Simulation summary

When Rh$_{3}$CuAl$_{2}$ intermetallic in P4/mmm is calculated with r²SCAN, the cell volume per atom is 13 Å³ per atom.
We ran r²SCAN on Sn$_{4}$SiGe$_{3}$ in Cm (under uniaxial strain of -0.5% in the [001] direction) and found that its longest center-to-vertex distance in the Sn coordination polyhedron is 2.847 Å and its mean transverse strain ε$_{trans}$ is 0.104 %.
When the mercury gallium iodide HgGaI$_{4}$ in P$\bar{1}$ is calculated with PET-MAD-S 1.6+D3(BJ) (machine-learned potential) (remark: without LO-TO splitting), the highest phonon wavenumber at q = 0 (without LO–TO splitting) is 244 cm^-1.
When the tantalum niobium phosphide TaNbP$_{2}$ in Pmm2 is calculated with PET-OMat-S (machine-learned potential), the bulk modulus K is 196 GPa.